Calculated properties

crystal	system	functional	remark	initial-state O 1s core-level shift (CLS) from the mean O binding energy in the defect-free film [eV]	change in the atom's initial-state O 1s binding energy on introducing the defect [eV]
amorphous InGaZnO4	O atom (neighbours Ga at 1.89 Å (which has 4 O), Zn at 1.96 Å (5 O), In at 2.14 Å (4 O), Zn at 2.16 Å (5 O); 2.71 Å from the defect) at interstitial H (charge -1; as H on metal; nearest metals Zn at 1.8 Å, In at 2.0 Å, Ga at 2.8 Å, Ga at 3.1 Å and In at 3.2 Å)	r²SCAN	not checked against measurements; a learned potential made the glass; usually not the lowest form at this charge; without the cell's charged background, about 0.2 eV higher per unit of positive charge; with the core hole its sign may differ	0.12	0.70